Calculated properties

Q: What does EAM (force field) give for Al$_2$Pt$_3$Cu$_3$Ni$_2$ in Pm (remark: doubtful: it relaxed to a cell whose proportions differ from the given one's by over 8%)?
A: The lowest optical phonon at the zone centre (negative if imaginary) is 44.20 cm⁻¹.

Task: estimate the MACE-MPA-0 (machine-learned potential) result for Ta$_2$CaKO$_6$ in Fm-3m.
Answer: lowest optical phonon at the zone centre (negative if imaginary) -140.2 cm⁻¹